amorphous Ti51Ta24Te25 oxide
functional: r²SCAN with HSE06's shift
remark: a learned potential made the glass
theoretical Tauc gap: 3.86 eV
refractive index at 633 nm: 2.285

33.6Y₂O₃-50.7ZrO₂-15.7Ta₂O₅ glass (mol%)
functional: r²SCAN with HSE06's shift
remark: a learned potential made the glass
theoretical Tauc gap: 5.02 eV
refractive index at 633 nm: 2.105

48.2BaO-20.5B₂O₃-31.3SiO₂ glass (mol%)
functional: r²SCAN with HSE06's shift
remark: a learned potential made the glass
theoretical Tauc gap: 6.13 eV
refractive index at 633 nm: 1.653

amorphous Hf53Nb25La22 oxide
functional: r²SCAN with HSE06's shift
remark: a learned potential made the glass
theoretical Tauc gap: 4.46 eV
refractive index at 633 nm: 2.118

amorphous Si91Zr9 oxide
functional: r²SCAN with HSE06's shift
remark: a learned potential made the glass
theoretical Tauc gap: 6.05 eV
refractive index at 633 nm: 1.514

Ge₄₄Ga₁₉Te₃₇ glass
functional: r²SCAN with HSE06's shift
remark: a learned potential made the glass; this method failed a lab check: Tauc gap, between like materials
theoretical Tauc gap: 0.673 eV

87HfO₂-13MgO glass (mol%)
functional: r²SCAN with HSE06's shift
remark: a learned potential made the glass
theoretical Tauc gap: 5.45 eV
refractive index at 633 nm: 2.071

amorphous La46Si35Ti19 oxide
functional: r²SCAN with HSE06's shift
remark: a learned potential made the glass
theoretical Tauc gap: 4.65 eV
refractive index at 633 nm: 1.919

54.3TiO₂-37SiO₂-8.7Al₂O₃ glass (mol%)
functional: r²SCAN with HSE06's shift
remark: a learned potential made the glass
theoretical Tauc gap: 4.27 eV
refractive index at 633 nm: 1.924

42.9La₂O₃-47.1SiO₂-10TiO₂ glass (mol%)
functional: r²SCAN with HSE06's shift
remark: a learned potential made the glass
theoretical Tauc gap: 4.87 eV
refractive index at 633 nm: 1.918

31.6Ta₂O₅-38.2HfO₂-30.3BaO glass (mol%)
functional: r²SCAN with HSE06's shift
remark: a learned potential made the glass
theoretical Tauc gap: 4.93 eV
refractive index at 633 nm: 2.006

69.5Al₂O₃-30.5BaO glass (mol%)
functional: r²SCAN with HSE06's shift
remark: a learned potential made the glass
theoretical Tauc gap: 5.66 eV
refractive index at 633 nm: 1.696

amorphous Si79Sr14Ba7 oxynitride with 77% N
functional: r²SCAN with HSE06's shift
remark: a learned potential made the glass
theoretical Tauc gap: 4.37 eV
refractive index at 633 nm: 1.934

51HfO₂-32TiO₂-17SrO glass (mol%)
functional: r²SCAN with HSE06's shift
remark: a learned potential made the glass
theoretical Tauc gap: 4.41 eV
refractive index at 633 nm: 2.094

33.3Lu₂O₃-41.3ZrO₂-25.3HfO₂ glass (mol%)
functional: r²SCAN with HSE06's shift
remark: a learned potential made the glass
theoretical Tauc gap: 5.31 eV
refractive index at 633 nm: 2.063

amorphous Hf50W27Ba23 oxide
functional: r²SCAN with HSE06's shift
remark: a learned potential made the glass
theoretical Tauc gap: 4.50 eV
refractive index at 633 nm: 1.947